Q: What does PET-OMAD-S (machine-learned potential) give for a 2D sheet of BiTeI (isotropic in-plane strain of +1.5%) (remark: without LO-TO splitting)?
A: The highest zone-center phonon is 144 cm⁻¹.

Q: What does DFT-LDA give for monoclinic TiGeSiO₆ in P2 (-3% axial strain along [010] at fixed cross-section)?
A: The theoretical band gap is 4.38 eV.

Task: estimate the DFT (PBEsol) result for hexagonal MoN₂ (molybdenum nitride) in P6₃/mmc.
Answer: elastic constant C33 995.5 GPa, elastic constant C44 224.9 GPa, Poisson's ratio (Hill average) 0.243, longitudinal speed of sound in a polycrystal 9.370 km/s, transverse speed of sound in a polycrystal 5.458 km/s and elastic Debye temperature 856.8 K

Task: estimate the PET-OMat-S (machine-learned potential) result for RuMoWTiO8 in Pm (remark: doubtful: it relaxed to a cell whose proportions differ from the given one's by over 8%).
Answer: lowest optical phonon at the zone centre (negative if imaginary) -68.66 cm⁻¹

Task: estimate the r2SCAN meta-GGA result for trigonal CdMnS₂ (cadmium manganese sulfide) in P-3m1 (remark: not the ground state).
Answer: volume 19.1 Å³ per atom

Task: estimate the DFT-LDA result for cubic Ti₄Ge₃C in P-43m (remark: doubtful: the cell is unstable against strain in DFT).
Answer: elastic constant C11 87.65 GPa, elastic constant C12 94.50 GPa and elastic constant C44 -47.16 GPa

Q: What does revPBE give for GeSnO4 in P21/c (remark: doubtful: it includes the strain energy of another functional's geometry)?
A: The formation energy is -1.42 eV per atom.

Task: estimate the rVV10 result for trigonal GaInNSb in P3m1 (at 1.5 GPa).
Answer: change in volume -3.099 %

Task: estimate the GFN1-xTB (tight binding) result for rhombohedral Si₇C₆Ge in R3m.
Answer: density of states within about 0.4 eV of the Fermi level 0.171 states/eV per atom

Q: What does DFT (PBEsol) give for TiSi3O8 in P-4m2 (+2% uniaxial strain along [001], other dimensions held) (remark: doubtful)?
A: The hole mass (harmonic mean over directions) is 1.554 m_e.

Q: What does PET-OMat-S (machine-learned potential) give for monoclinic InGaAl₅As₇ (indium gallium aluminum arsenide) in Cm (uniaxially strained by +1% along [010])?
A: The energy relative to the unstrained cell is 0.687 meV/atom and the uniaxial stress, positive in tension is 0.921 GPa.

Task: estimate the DFT (PBE) result for tetragonal intermetallic Zr₂OsCu in P4/mmm (uniaxially strained by -1.6% along [110]).
Answer: lattice constant a 3.242 Å, lattice constant c 6.687 Å, density 10.31 g/cm³, mean distance to the nearest neighbour 2.815 Å, shortest distance from Cu to its first shell of neighbours 2.825 Å and longest distance from Cu to its first shell of neighbours 2.864 Å